Calculated properties

r²SCAN+rVV10 run on BuSH adsorbed on diamond(100)-(2×1), with one H on each dimer atom, molecular adsorbate, areal density 0.99 nm⁻² finished: shortest nonbonded H···H distance between adsorbate and surface = 2.22 Å
r²SCAN+rVV10 run on Ta(NMe2)5 adsorbed on TiN(111), with a full layer of NH in the places of the next N, molecular adsorbate, areal density 0.68 nm⁻² (remark: an idealized termination) finished: shortest nonbonded H···H distance between adsorbate and surface = 2.03 Å, largest change in Ta–N bond distance upon adsorption = 0.021 Å
r²SCAN+rVV10 run on Zr(NEtMe)4 adsorbed on β-Si3N4(0001) with 6.0 F and 6.0 NH per nm², molecular adsorbate, areal density 0.67 nm⁻² finished: shortest nonbonded H···H distance between adsorbate and surface = 1.98 Å
r²SCAN+rVV10 run on SiH2(NEt2)2 adsorbed on Si(111), with one H on each top Si atom, molecular adsorbate, areal density 0.65 nm⁻² finished: shortest nonbonded H···H distance between adsorbate and surface = 2.28 Å
r²SCAN+rVV10 run on C2H6 on partially silylated alpha-cristobalite SiO2(101) with 2.4 OSiMe3 and 2.4 OH per nm², molecular adsorbate, areal density 0.61 nm⁻² (remark: one of several forms of this termination) finished: shortest nonbonded H···H distance between adsorbate and surface = 2.27 Å, largest change in C–H bond distance upon adsorption = 0.002 Å, maximum change in C–C bond length upon adsorption = 0.000 Å
r²SCAN+rVV10 run on HfCp(NMe2)3 adsorbed on 4H-SiC(0001), with one H on each top Si atom, molecular adsorbate, areal density 1.02 nm⁻² finished: shortest nonbonded H···H distance between adsorbate and surface = 2.25 Å, largest change in Hf–C bond distance upon adsorption = -0.049 Å, largest change in Hf–N bond distance upon adsorption = 0.021 Å
r²SCAN+rVV10 run on phenol adsorbed on Si0.5Ge0.5(100)-(2×1), with one H on each dimer atom, molecular adsorbate, areal density 0.82 nm⁻² (remark: one random arrangement of the alloy) finished: shortest nonbonded H···H distance between adsorbate and surface = 1.96 Å
r²SCAN+rVV10 run on C2H6/AlN(0001) with NH2 and NH3 on the top-layer Al atoms in a 3:1 ratio, molecular adsorbate, areal density 1.00 nm⁻² (remark: the slab has an unscreened polarization field) finished: shortest nonbonded H···H distance between adsorbate and surface = 2.31 Å, largest change in C–H bond distance upon adsorption = 0.001 Å, maximum change in C–C bond length upon adsorption = 0.000 Å
r²SCAN+rVV10 run on HBr adsorbed on Ge(100)-(2×1), with one H on each dimer atom, coverage 0.78 per nm², intact finished: shortest nonbonded H···H distance between adsorbate and surface = 1.79 Å, largest change in Br–H bond distance upon adsorption = 0.016 Å